Within HSE06 ΔSCF on r2SCAN+rVV10 geometries, an O atom (bonded to H and C) of intact adsorbed CF3COOH on bare Ge(100), with buckled dimers (p(2×2)) (coverage 0.78 per nm²) is found to have an O 1s core-level binding energy (CLBE, from the surface's pre-adsorption vacuum level, aligned to one measured peak) of 537.38 eV.
An O atom (in C5H7O2; bonded to C, and to Zr of the surface; accepting an H bond from O) of reacted acetylacetone (enol) (split into C5H7O2 (on Zr) and H (on O)) on clean m-ZrO$_2$(001) (coverage 0.93 per nm²) was studied in r2SCAN ΔSCF on r2SCAN+rVV10 geometries (remark: its lab check passed, but had no case like this; the surface is metastable, as it has a lower form; other products may be lower), where its O 1s core-level binding energy (CLBE, from the surface's pre-adsorption vacuum level, aligned to one measured peak) equals 537.76 eV, its O 1s core-level shift with respect to the substrate line equals 2.08 eV, its O 1s BE shift from the substrate line (initial-state part only) equals 1.23 eV and its relaxation contribution to the O 1s chemical shift with respect to the substrate peak equals 0.85 eV.
Within PBEsol ΔSCF on r2SCAN+rVV10 geometries, an O atom (in C3H8O3V; bonded to C and V) of the adsorbed product of the step O-VO(OiPr)2* + H2O → O-VO(OH)(OiPr)* + iPrOH (earlier: VO(OiPr)3 binds at O-H and loses OiPr as iPrOH) on (101) face of alpha-cristobalite SiO$_2$ carrying 4.9 hydroxyls per square nanometre as single silanols (coverage 0.61 per nm²) (remark: its lab check passed, but had no case like this; the product may have lower forms) is found to have an O 1s core-level binding energy (CLBE, from the surface's pre-adsorption vacuum level, aligned to one measured peak) of 537.58 eV and an O 1s core-level shift with respect to the substrate line of -0.36 eV.
Within HSE06 ΔSCF on r2SCAN+rVV10 geometries, a surface O atom (bonded to 2 Hf, and to Hf of the adsorbate; accepting an H bond from O; 0.2 Å below the adsorbate-free surface's top heavy atom) beside intact adsorbed HfCp(NMe2)3 on hydroxylated (001) surface of monoclinic HfO$_2$ with 7.6 bridging OH groups per nm² (coverage 0.95 per nm²) (remark: its lab check passed, but had no case like this; partly dissociated, with a bond stretched by over 18%; at best metastable, as a reacted form is lower) is found to have an O 1s core-level binding energy (CLBE, from the surface's pre-adsorption vacuum level, aligned to one measured peak) of 535.23 eV and an O 1s core-level shift with respect to the substrate line of -0.08 eV.
An O atom (in C4H12O4Ti; bonded to C and Ti; O-C 1.40 Å, O-Ti 1.77 Å) of reacted Ti(OMe)4 (turned into C4H12ClO4Ti (with Cl from the slab, on Si)) on Si(100)-(2×1) with two Cl atoms per dimer, one at each end (coverage 0.85 per nm²) was studied in r2SCAN ΔSCF on r2SCAN+rVV10 geometries (remark: its lab check passed, but had no case like this; other products may be lower), where its O 1s core-level binding energy (CLBE, from the surface's pre-adsorption vacuum level, aligned to one measured peak) equals 537.06 eV.
An O atom (in C4H10O2Si; bonded to C and Si; accepting an H bond from O; one of 2 alike) of the adsorbed product of the step O-H* + O-Si(OEt)3* → (O)2Si(OEt)2* + EtOH (earlier: Si(OEt)4 binds at O-H and loses OEt as EtOH) on hydroxylated α-Al2O3(0001), with 15.3 bridging OH per nm² (coverage 0.73 per nm²) was studied in r2SCAN ΔSCF on r2SCAN+rVV10 geometries (remark: its lab check passed, but had no case like this; the product may have lower forms), where its O 1s core-level binding energy (CLBE, from the surface's pre-adsorption vacuum level, aligned to one measured peak) equals 536.65 eV, its O 1s core-level shift with respect to the substrate line equals 2.41 eV, its O 1s BE shift from the substrate line (initial-state part only) equals 1.79 eV and its relaxation contribution to the O 1s chemical shift with respect to the substrate peak equals 0.62 eV.
An O atom (bonded to C, and to Zn of the surface; O-C 1.30 Å, O-surface Zn 2.07 Å) of intact adsorbed Mo(CO)6 on hydroxylated (0001) surface of wurtzite ZnO with 5.6 bridging OH groups per nm² (coverage 0.92 per nm²) was studied in HSE06 ΔSCF on r2SCAN+rVV10 geometries (remark: its lab check passed, but had no case like this; the slab has an unscreened polarization field; the slab's own field lowers the top's lines by roughly 0.2 eV against the substrate's; a bond of the surface opens), where its O 1s core-level binding energy (CLBE, from the surface's pre-adsorption vacuum level, aligned to one measured peak) equals 533.84 eV and its O 1s core-level shift with respect to the substrate line equals 0.73 eV.
A surface O atom (bonded to Ti, and to Mo of the adsorbate; 0.7 Å above the adsorbate-free surface's top heavy atom) beside reacted MoF6 (split into F4MoO (with O from the slab, on O and Ti) and 2 × F (on Ti)) on bare r-TiO$_2$(110) (rutile phase) (coverage 0.87 per nm²) was studied in HSE06 ΔSCF on r2SCAN+rVV10 geometries (remark: its lab check passed, but had no case like this; other products may be lower), where its O 1s core-level binding energy (CLBE, from the surface's pre-adsorption vacuum level, aligned to one measured peak) equals 536.13 eV and its O 1s core-level shift with respect to the substrate line equals -0.01 eV.
A surface O atom (bonded to H and Si, and to Al of the adsorbate; donating an H bond to N; 0.9 Å below the adsorbate-free surface's top heavy atom) beside intact adsorbed AlMe3 on a-Si$_2$N$_2$O with 1.7 NH$_2$/nm², 3.4 OH/nm² and 3.4 NH/nm² (coverage 0.85 per nm²) was studied in HSE06 ΔSCF on r2SCAN+rVV10 geometries (remark: its lab check passed, but had no case like this; one small patch, and a learned potential made the glass; the surface is metastable, as it has a lower form), where its O 1s core-level binding energy (CLBE, from the surface's pre-adsorption vacuum level, aligned to one measured peak) equals 537.70 eV and its O 1s core-level shift with respect to the substrate line equals 1.38 eV.
Within r2SCAN ΔSCF on r2SCAN+rVV10 geometries, an O atom (in C2F3O2; bonded to C, and to In of the surface; one of 2 alike) of the adsorbed product of the step OH* + CF3COOH → O2CCF3* + H2O on hydroxylated (111)-oriented slab of bixbyite In$_2$O$_3$ with 3.4 bridged OH groups per nm² (coverage 0.56 per nm²) (remark: its lab check passed, but had no case like this; the product may have lower forms) is found to have an O 1s core-level binding energy (CLBE, from the surface's pre-adsorption vacuum level, aligned to one measured peak) of 536.71 eV, an O 1s core-level shift with respect to the substrate line of 2.84 eV, an O 1s BE shift from the substrate line (initial-state part only) of 1.34 eV and a relaxation contribution to the O 1s chemical shift with respect to the substrate peak of 1.50 eV.
Within r2SCAN ΔSCF on r2SCAN+rVV10 geometries, a surface O atom (bonded to 3 La, and to Ta of the adsorbate; 0.2 Å below the adsorbate-free surface's top heavy atom) beside the adsorbed product of the step O-H* + O-Ta(NMe2)4* → (O)2Ta(NMe2)3* + HNMe2 (earlier: Ta(NMe2)5 binds at O-H and loses NMe2 as HNMe2) on hexagonal La$_2$O$_3$(0001) hydroxylated to 10.0 OH groups/nm² (coverage 0.83 per nm²) (remark: its lab check passed, but had no case like this; one of several forms of this termination; the surface is metastable, as it has a lower form; the product may have lower forms; a little less sure, as it converged slowly) is found to have an O 1s core-level binding energy (CLBE, from the surface's pre-adsorption vacuum level, aligned to one measured peak) of 532.56 eV.
An O atom (bonded to O, and to 2 Cu of the surface; one of 2 alike) of intact adsorbed O3 on adsorbate-free Cu(100) (coverage 0.99 per nm²) was studied in r2SCAN ΔSCF on r2SCAN+rVV10 geometries (remark: at best metastable, as a reacted form is lower), where its E$_B$(O 1s) (E$_F$ = 0, calibrated to one experimental line) equals 530.86 eV.